Computed values

Ti2NbCN2 [P-3m1], -4.5% (0001) biaxial strain, out-of-plane dimension fixed
functional: GGA-PBEsol
remark: doubtful: the k-mesh, or the interpolation on it, may be too coarse
electronic density of states near the Fermi level (within about 0.2 eV): 0.335 states/eV per atom

WMoS4 [Cc]
functional: rev-vdW-DF2
formation energy per atom: -1.01 eV/atom

AuFe [R-3m], with the lattice vectors of NiFe
functional: GGA-PBEsol
⟨dNN⟩: 2.481 Å
mean distance between the gold site and the 12 closest atoms: 2.487 Å

zinc silicon nitride (ZnSiN2) [P3m1], under uniaxial strain of +2% in the [0001] direction
functional: GGA-PBE
average strain perpendicular to the loading direction: -0.339 %